Q: What does r2SCAN give for a (01-18) slab of Lu-Fe-Co compound Lu3Fe7Co2 in R-3m?
A: The work function φ is 3.8 eV.

Task: estimate the r2SCAN result for a (22-43)-oriented molybdenum digermanide surface in P6_222.
Answer: work function φ 4.5 eV

Q: What does r2SCAN give for the (110) surface of OsSi2 in Cmce?
A: The work function φ is 4.9 eV.

Q: What does r2SCAN give for the (10-10) surface of CaNiAl9 in P63/mmc (no spin)?
A: The work function φ is 3.2 eV.

Q: What does r2SCAN give for the (110) surface of HfNiBi in F-43m (no spin)?
A: The work function φ is 4.2 eV.

Q: What does r2SCAN give for a (211) slab of vanadium osmium silicide V6OsSi in Pm-3?
A: The work function φ is 4.2 eV.

Task: estimate the r2SCAN result for a (001)-oriented ThSiTe surface in I4/mmm.
Answer: work function φ 5.1 eV

Q: What does r²SCAN+rVV10 give for the (100) surface of La3B2N4 in Immm?
A: The work function φ is 3.1 eV.

Q: What does r2SCAN give for a (111)-oriented molybdenum borocarbide surface in Cmcm?
A: The work function φ is 4.5 eV.

Q: What does r²SCAN+rVV10 give for a (114) slab of indium bismuth telluride In5Bi2Te in I4/mcm?
A: The work function φ is 4.3 eV.

Q: What does r²SCAN+rVV10 give for the (11-20) surface of GeTe2 in P-3m1?
A: The work function φ is 5.1 eV.

Task: estimate the r2SCAN result for a (20-21) slab of thorium titanium germanide ThTiGe3 in P6_3/mmc.
Answer: work function φ 3.8 eV

Task: estimate the r2SCAN result for a (100) slab of iron vanadium telluride FeVTe2 in P2_1/c.
Answer: work function φ 4.7 eV

Task: estimate the r2SCAN result for the (110) surface of Nb2Mo in I4/mmm.
Answer: work function φ 4.5 eV

Task: estimate the r2SCAN result for a (10-2) slab of palladium boride Pd13B2 in P-1.
Answer: work function φ 4.8 eV

Task: estimate the r²SCAN+rVV10 result for a (100) slab of strontium palladium antimonide SrPd2Sb2 in P4/nmm.
Answer: work function φ 4.1 eV

Q: What does r2SCAN give for a (01-15) slab of Ni-Ir compound Ni3Ir2 in R-3m?
A: The work function φ is 5.2 eV.

Task: estimate the r2SCAN result for a (10-10) slab of Pt-Zn-In compound Pt2ZnIn2 in P-3m1.
Answer: work function φ 4.1 eV

Task: estimate the r2SCAN result for a (110)-oriented L12 Pt3Ga surface.
Answer: work function φ 5.0 eV

Task: estimate the r2SCAN result for a (0001) slab of gadolinium platinum antimonide GdPt5Sb in R-3.
Answer: work function φ 3.5 eV

Task: estimate the r2SCAN result for a (102) slab of Ti-Ni-Al compound Ti2NiAl3 in P4/mmm (non-spin-polarized).
Answer: work function φ 4.3 eV

Q: What does r2SCAN give for the (11-20) surface of NdVGe3 in P63/mmc?
A: The work function φ is 4.4 eV.

Q: What does r2SCAN give for a (170) slab of La-Ni-Ag compound LaNiAg in Cmcm (non-spin-polarized)?
A: The work function φ is 3.2 eV.

Q: What does r2SCAN give for a (111)-oriented Cu3Au-type Zr3In surface?
A: The work function φ is 4.1 eV.

Q: What does r2SCAN give for a (201)-oriented Nb6GeSb surface in Pm-3?
A: The work function φ is 4.0 eV.

Q: What does r²SCAN+rVV10 give for a (132) slab of yttrium zinc silicide Y2Zn5Si in Cmcm?
A: The work function φ is 4.0 eV.

Q: What does r²SCAN+rVV10 give for a (302) slab of strontium platinum arsenide SrPt2As2 in P2_1/c?
A: The work function φ is 3.9 eV.

Q: What does r2SCAN give for a (112) slab of Fe-Co compound Fe3Co in P4/mmm?
A: The work function φ is 4.2 eV.

Task: estimate the r2SCAN result for a (11-1) slab of nickel platinum silicide Ni2PtSi4 in C2/m (non-spin-polarized).
Answer: work function φ 4.9 eV

Q: What does PBEsol give for a (011) slab of Pr-Co-Al compound Pr2Co2Al in Immm (non-spin-polarized)?
A: The work function φ is 2.9 eV.

Task: estimate the r2SCAN result for the (21-37) surface of Cu6Ge in R-3m.
Answer: work function φ 4.7 eV

Task: estimate the r2SCAN result for a (111) slab of Y-Pd-Au compound Y3Pd2Au3 in P4/mmm.
Answer: work function φ 3.3 eV